Calculated properties

Ag diffusion along the Σ11 [1-10] symmetric tilt boundary with a (113) boundary plane in fcc Cu by RPBE (remark: the same calculation in r2SCAN missed its lab check) => migration barrier of the pair of substitutional Ag and a vacancy on Cu sites (along [1-10]) 0.56 eV, migration barrier of the pair of substitutional Ag and a vacancy on Cu sites (along [33-2]) 0.91 eV